DFT results

formula & system & method & remark & result \\
\hline
the reaction Co(CH3N(CH3)CH2CHN(CH3)CH3)Cl2* → CoCl2* + CH3N(CH3)CH2CHN(CH3)CH3* on Co(0001) & - & r2SCAN+rVV10//rev-vdW-DF2 & this method puts whole depositions too far uphill & reaction energy with each species adsorbed separately -0.49 eV \\
organosilicate glass (SiCOH) with CH3/Si = 1/3 (Si$_{30}$C$_{10}$O$_{55}$H$_{30}$ model) & reaction Si-O + H2S → Si-SH + H-O of one molecule with one Si-O bond, mean value for 3 representative bonds & PBE0-D3(BJ) on r2SCAN+rVV10 geometries & the same calculation in r2SCAN+rVV10 missed its lab check on reaction energies; the glass is a bond-switching model; at some sites the attacked bond doesn't fully break & overall reaction energy from the free gas molecule and guest-free glass to the product (negative if downhill) 1.27 eV \\
conversion of the ring species cyclo[C(CHCH$_{3}$)CHCHCHCH]* to cyclo[C(CCH$_{3}$)CHCHCHCH]* with release of H* onto Co/Si-terminated CoSi$_{2}$(110) & - & optB88-vdW//rev-vdW-DF2 & not checked against measurements; the surface itself rearranges & reaction energy with each species adsorbed separately 0.06 eV \\
dissociation of adsorbed HCHO into adsorbed HCO and H on Mo(110) with 2.3 preadsorbed Cp ligands per nm² & surface cell area 1.75 nm² & RPBE//rev-vdW-DF2 & not checked against measurements & reaction energy with each species adsorbed separately -0.31 eV \\
bare anatase TiO$_{2}$(001) & etch step F2(g) → F (on 1 O and 2 Ti) + F (on 1 Ti), with the surface's Ti-O parted (F2 breaking its F-F bond), 1.28 nm² surface cell & r2SCAN+rVV10 & not checked against measurements; the surface is metastable, as it has a lower form & energy of the product relative to the separated reactants -3.67 eV \\
the reaction AlH(N(CH3)2)* → AlH* + N(CH3)2* on Al/Cu-terminated θ-CuAl2(101) & - & rev-vdW-DF2 & this method puts whole depositions too far uphill & reaction energy with each species adsorbed separately 0.22 eV \\
Ru(10$\bar{1}$0) bearing 1.1 terrace O per nm² & etch step *Ru + *O → RuO(g) (the Ru is an adatom, and takes O from the terrace), 0.92 nm² surface cell & r2SCAN+rVV10 & not checked against measurements; a structure isn't fully relaxed; its electronic state is in doubt; r2SCAN+rVV10's magnetism here may be an artefact & ΔE$_{rxn}$ (to adsorbed products) 0.02 eV \\
reaction Ta((CH3)3CN)(N(CH3)2)2(NH3)* → Ta((CH3)3CN)(N(CH3)2)2(NH2)* + H* on N-terminated ε-TaN(10-11) & - & r2SCAN+rVV10//rev-vdW-DF2 & this method puts whole depositions too far uphill & reaction energy with each species adsorbed separately -1.56 eV \\
reaction Ni(tmeda)Cl2* + Si* → Ni(tmeda)Cl* + SiCl* on Ni/Si-terminated NiSi(010) (axes b < a < c) & tmeda: tetramethylethylenediamine & RPBE//rev-vdW-DF2 & this method puts whole depositions too far uphill; may include a sideways shift of the top layer, which this method favours & reaction energy with each species adsorbed separately -0.84 eV \\
Ge(100)-(2×1):Cl with one Cl on each dimer atom & etch step Br(g) → Br (on the site's own Ge), with none of the surface's bonds parted (the first reaction of Br• near the Ge-Ge dimer bond of (*Ge)2(*GeCl)GeCl), 1.28 nm² surface cell & r2SCAN+rVV10 & not checked against measurements; its electronic state is in doubt; without the halogen atom's spin-orbit coupling & energy of the product relative to the separated reactants -0.99 eV \\
the reaction CHCHCC(O)CH2CH2CC* → CCHCC(O)CH2CH2CC* + H* on Ir(100) & - & optB88-vdW//rev-vdW-DF2 & not checked against measurements & reaction energy with each species adsorbed separately 0.41 eV \\
decomposition of CoCl$_{2}$* to CoCl* + Cl* over Al/Co-terminated CoAl(110) in the presence of coadsorbed CH$_{3}$ (6.6 nm⁻²) & surface cell area 0.91 nm² & rev-vdW-DF2 & this method puts whole depositions too far uphill; the layer rearranges into a higher form than its reference, and a lower one may exist & reaction energy with each species adsorbed separately -0.23 eV \\
a-SiBCN containing 8 at.% H (Si$_{28}$B$_{24}$N$_{54}$C$_{8}$H$_{10}$ cell) & reaction B-N + HBr → B-Br + H-N of one molecule with one B-N bond, for cleavage of one typical 1.44 Å bond between the attacked B center with 2 N and 1 C ligands and a leaving N shared by 1 H and 2 B at 104 and 114 degrees to that bond & rev-vdW-DF2 on r2SCAN+rVV10 geometries & the same calculation in r2SCAN+rVV10 missed its lab check on reaction energies; the glass is a bond-switching model; this glass's gap and easiest reactions may be those of defects; the molecule splits at another bond first & overall reaction energy from the free gas molecule and guest-free glass to the product (negative if downhill) -0.71 eV \\
TiBr$_{2}$* + H* → TiBr* + HBr* over Si/Ti-terminated C54-TiSi$_{2}$(131), axes labelled so that a < b < c & - & optB88-vdW//rev-vdW-DF2 & this method puts whole depositions too far uphill & reaction energy with each species adsorbed separately 2.45 eV \\
reaction AlH(Cp)* → Al(Cp)* + H* on Al/Ru-terminated RuAl(110) & - & RPBE//rev-vdW-DF2 & this method puts whole depositions too far uphill; an adsorbate's ring lies on the surface, and has nearly left its metal & reaction energy with each species adsorbed separately 0.11 eV \\
defective α-AlF$_{3}$(01$\bar{1}$2) surface with one AlF$_{3}$ added as an ad-unit & ligand transfer F* + SiI(CH3)3 → I* + SiF(CH3)3, which hands I to the added Al atom (originally bonded to 5 F), 1.92 nm² surface cell & RPBE//r2SCAN+rVV10 & not checked against measurements; the product has a lower form & energy change of reaction, separated reactants to products after desorption 0.51 eV; desorption energy of the volatile product 0.22 eV \\